Q: What does HSE06+D3(BJ) give for Ta2MoVS8 (Pmm2, #25)?
A: The near-Fermi-level density of states (DOS, window half-width ≈ 0.4 eV) is 0.177 states/eV per atom, the spin polarisation in the vicinity of the Fermi level is 6.14 % and the maximum site-projected spin moment is 1.416 μB.

Q: What does r2SCAN give for argentous fluoride (P63/mmc, #194) (+2.4% biaxial strain in the (0001) plane, other dimensions held)?
A: The wavenumber of the lowest-lying optical phonon at the Brillouin zone centre (negative if imaginary) is 56.90 cm⁻¹.